We ran DFT-r2SCAN on strontium magnesium titanium oxide (SrMg2Ti2O7) (Imm2, orthorhombic) and found that its NN Ti–O separation is 1.81 Å, its NN Mg–O separation is 2.00 Å and its NN Sr–O separation is 2.68 Å.

When strontium zinc fluoride (Sr2Zn3F10) (C2/m, monoclinic) is calculated with r2SCAN + spin-orbit coupling, the valence-band spin-splitting energy is 0.00 meV, the k-linear spin-splitting coefficient of the valence band is 0.00 eV Å, the conduction band spin-splitting energy is 0.00 meV and the spin-splitting strength α in the conduction band is 0.00 eV Å.

When C13H15ClN4O3 (P1, triclinic) is calculated with r2SCAN+rVV10 shifted to the HSE06 gap, the principal refractive index at 589 nm (21° from a) is 1.53, the refractive index (589 nm, 35° from c) is 1.77 and the index of refraction at 589 nm along a principal axis tilted 49° from b is 1.78.

We ran DFT-r2SCAN on potassium neptunium plutonium oxide (K2NpPuO6) (Fm-3m, cubic) and found that its formation energy per atom is -2.93 eV per atom.

When Ba3Au4Zn7 (C2/m) is calculated with DFT-r2SCAN, the elastic constant C44 is 27.4 GPa, the elastic constant C55 is 15.9 GPa, the elastic constant C66 is 20.1 GPa, the elastic constant C15 is -16.9 GPa, the elastic constant C25 is -4.3 GPa and the elastic constant C35 is -1.3 GPa.

When cesium osmium phosphide (CsOsP) (P4/nmm, tetragonal) is calculated with DFT-HSE06, the calculated energy gap is 0.00 eV.

When zirconium tantalum boride (ZrTa2B4) (Immm, orthorhombic) is calculated with DFT-r2SCAN, the 4d-projected local density of states at the Fermi level per eV per zirconium atom is 0.14, the 5d-projected local density of states at the Fermi level per eV per tantalum atom is 0.30 and the 2p-projected local density of states at the Fermi level per eV per boron atom is 0.048.

When barium nickel ruthenium oxide (Ba2NiRuO6) (Fm-3m, cubic) is calculated with r2SCAN+U, the avg. Bader vol. (Ba) is 20.6 Å3, the avg. Bader vol. (Ni) is 8.6 Å3, the avg. Bader vol. (Ru) is 9.2 Å3 and the avg. Bader vol. (O) is 11.7 Å3.